DFT results

We ran TASK on r²SCAN+rVV10 geometries on 2H-MoTe2 (P63/mmc) with Ru on 4.17% of the Mo sites (5.4×10²⁰ cm⁻³) (bulk layered crystal, periodic array of neutral dopants, at the undoped r2SCAN+rVV10 lattice, site symmetry mm2, no spin-orbit coupling) (remark: not checked against measurements; another form is close in energy, and other methods may prefer it; one dopant per cell can't show mixed charge states) and found that its number of free carriers per dopant in the host's bands is 0.00.
When C-doped InP (F-43m, 3.1×10²⁰ cm⁻³, 1.56% of In sites substituted) (periodic neutral doping, host r2SCAN-rVV10 lattice, site symmetry 3m, without spin-orbit coupling) is calculated with TASK on r²SCAN geometries (remark: not checked against measurements; another form is close in energy, and other methods may prefer it; one dopant per cell can't show mixed charge states), the number of free carriers per dopant in the host's bands is 0.00.
When P3̅m1 HfS₂ with V at 1.7×10²¹ cm⁻³ on 11.1% of Hf sites (bulk layered host at its undoped r2SCAN+rVV10 lattice constants, regularly spaced neutral dopants, without spin-orbit effects) is calculated with HSE06 on r²SCAN+rVV10 geometries (remark: not checked against measurements; one dopant per cell can't show mixed charge states), the number of free carriers per dopant in the host's bands is 0.00.
When Si (Fd-3m) with Ti on 3.12% of the Si sites (1.5×10²¹ cm⁻³) (periodic array of neutral dopants, at the undoped r2SCAN lattice, no spin-orbit coupling) is calculated with HSE06 on r²SCAN geometries (remark: not checked against measurements), the number of free carriers per dopant in the host's bands is 0.00 and the theoretical band gap of the undoped host is 1.142 eV.
We ran TASK on r²SCAN geometries on InAlP₂, P-4m2 phase, with 6.25% of P replaced by O (1.4 × 10^21 cm^-3) (ordered alloy supercell, periodic charge-neutral doping, pristine r2SCAN lattice constants, SOC not included) (remark: not checked against measurements; one dopant per cell can't show mixed charge states) and found that its number of free carriers per dopant in the host's bands is 0.00.
When B-doped GaP (F-43m, 7.7×10²⁰ cm⁻³, 3.12% of Ga sites substituted) (neutral dopants in a periodic supercell, undoped r2SCAN lattice parameters, without SOC) is calculated with DFT (r2SCAN) (remark: not checked against measurements), the number of free carriers per dopant in the host's bands is 0.00.
We ran DFT (r2SCAN) on Nb-substituted rutile GeO₂ (P42/mnm) ([Nb] = 7.5×10²⁰ cm⁻³, 2.08% of Ge sites) (neutral dopants in a periodic supercell, undoped r2SCAN lattice parameters, without SOC) (remark: not checked against measurements; one dopant per cell can't show mixed charge states) and found that its number of free carriers per dopant in the host's bands is 0.00.
We ran HSE06 on r²SCAN geometries on MgZnO₂(Pmc21):Si_Zn 12.5%, 2.6×10²¹ cm⁻³ (chemically ordered alloy, neutral supercell dopants, host r2SCAN lattice constants, m site symmetry, SOC neglected) (remark: not checked against measurements; the host is distorted throughout the cell; one dopant per cell can't show mixed charge states) and found that its number of free carriers per dopant in the host's bands is 0.00.
When Mg-substituted 4H-SiC (P63mc, 6.25% of C atoms replaced, dopant density 3.0×10²¹ cm⁻³) (periodic array of neutral dopants, site beside 4 Si (quasi-cubic), at the undoped r2SCAN lattice, site symmetry 1, no spin-orbit coupling) is calculated with LAK on r²SCAN geometries (remark: not checked against measurements; the structure may be peculiar to so small a cell; another form is close in energy, and other methods may prefer it; one dopant per cell can't show mixed charge states), the number of free carriers per dopant in the host's bands is 0.00.
When cubic SrTiO3 (Pm-3m) with Hf on 12.5% of the Ti sites (2.1×10²¹ cm⁻³) (periodic array of neutral dopants, at the undoped r2SCAN lattice, no spin-orbit coupling) is calculated with DFT (r2SCAN) (remark: not checked against measurements; forms that distort the whole host were lower), the number of free carriers per dopant in the host's bands is 0.00.
We ran TASK on r²SCAN geometries on heavily C-doped Si₃Ge (P-4m2) with 1.04% substitution on the Si sublattice (3.8×10²⁰ cm⁻³) (ordered-alloy host, neutral dopant superlattice, 4 Si nearest neighbors, lattice fixed at the undoped r2SCAN value, -42m site, without SOC) (remark: not checked against measurements; another form is close in energy, and other methods may prefer it) and found that its number of free carriers per dopant in the host's bands is 0.00.
When MgZnO₂(Pmc21):Sb_Mg 12.5%, 2.6×10²¹ cm⁻³ (chemically ordered alloy, neutral supercell dopants, host r2SCAN lattice constants, m site symmetry, SOC neglected) is calculated with DFT (r2SCAN) (remark: not checked against measurements; the host is distorted throughout the cell; another form is close in energy, and other methods may prefer it; one dopant per cell can't show mixed charge states), the number of free carriers per dopant in the host's bands is 0.00.
When carbon-doped GaAlAs₂ (P-4m2) with [C_Al] = 1.4×10²¹ cm⁻³ (12.5% of that sublattice) (ordered alloy supercell, periodic charge-neutral doping, pristine r2SCAN lattice constants, SOC not included) is calculated with DFT (r2SCAN) (remark: not checked against measurements; one dopant per cell can't show mixed charge states), the number of free carriers per dopant in the host's bands is 0.00.
We ran LAK on r²SCAN geometries on Lu-doped InGaZnO₄ (R3m, 11.1% of Ga sites substituted, 1.4×10²¹ cm⁻³) (crystalline, separate Ga and Zn layers, periodic dopants (q = 0), undoped r2SCAN cell, w/o SOC) (remark: not checked against measurements) and found that its number of free carriers per dopant in the host's bands is 0.00.
When GaSb (F-43m) with B on 3.12% of the Ga sites (5.5×10²⁰ cm⁻³) (periodic array of neutral dopants, at the undoped r2SCAN+rVV10 lattice, no spin-orbit coupling) is calculated with TASK on r²SCAN geometries (remark: not checked against measurements), the number of free carriers per dopant in the host's bands is 0.00.
We ran TASK on r²SCAN geometries on substitutionally Ce-doped Zn₂SnO₄ (P₄₁₂₂) (25% of Sn sites, 3.1×10²¹ cm⁻³) (neutral dopants in a periodic supercell, undoped r2SCAN lattice parameters, without SOC) (remark: not checked against measurements) and found that its number of free carriers per dopant in the host's bands is 0.00.
We ran LAK on r²SCAN geometries on c-Ge (Fd-3m) at a substitutional Ti doping level of 3.4×10²⁰ cm⁻³ (atomic fraction 0.781%) (regularly spaced neutral dopants, constrained to the pristine r2SCAN cell, no SO coupling, CBM assigned to the L point) (remark: not checked against measurements) and found that its number of free carriers per dopant in the host's bands is 0.00.
We ran LAK on r²SCAN geometries on Ti-doped 4H-SiC (P6₃mc, 1.56% of Si sites substituted, 7.6×10²⁰ cm⁻³) (uncharged dopants in a regular array, each on a quasi-cubic site next to 4 carbon atoms, r2SCAN lattice as before doping, 3m symmetry at the dopant, SOC ignored) (remark: not checked against measurements; another form is close in energy, and other methods may prefer it) and found that its number of free carriers per dopant in the host's bands is 0.00.
When GaN (space group P6_3mc) doped with 6.1×10²⁰ cm⁻³ of F replacing 1.39% of the N atoms (neutral dopant superlattice, lattice fixed at the undoped r2SCAN value, C_s site, without SOC) is calculated with LAK on r²SCAN geometries (remark: not checked against measurements; another form is close in energy, and other methods may prefer it; one dopant per cell can't show mixed charge states), the number of free carriers per dopant in the host's bands is 0.00.
We ran LAK on r²SCAN geometries on BAs (F-43m) with O on 3.12% of the As sites (1.1×10²¹ cm⁻³) (periodic array of neutral dopants, at the undoped r2SCAN lattice, site symmetry mm2, no spin-orbit coupling) (remark: not checked against measurements; another form is close in energy, and other methods may prefer it; one dopant per cell can't show mixed charge states) and found that its number of free carriers per dopant in the host's bands is 0.00.
When In-site-doped InGaZnO₄ (R3m, Lu/(Lu + In) = 6.25 at.%, N_Lu = 7.7×10²⁰ cm⁻³) (crystalline, separate Ga and Zn layers, periodic dopants (q = 0), undoped r2SCAN cell, w/o SOC) is calculated with LAK on r²SCAN geometries (remark: not checked against measurements), the number of free carriers per dopant in the host's bands is 0.00.
When Tl-doped GaP (F-43m, 7.7×10²⁰ cm⁻³, 3.12% of Ga sites substituted) (neutral dopants in a periodic supercell, undoped r2SCAN lattice parameters, without SOC) is calculated with LAK on r²SCAN geometries (remark: not checked against measurements), the number of free carriers per dopant in the host's bands is 0.00.
We ran TASK on r²SCAN geometries on heavily Pb-doped Si₃Ge (P-4m2) with 6.25% substitution on the Ge sublattice (7.5×10²⁰ cm⁻³) (ordered alloy supercell, periodic charge-neutral doping, pristine r2SCAN lattice constants, SOC not included) (remark: not checked against measurements) and found that its number of free carriers per dopant in the host's bands is 0.00.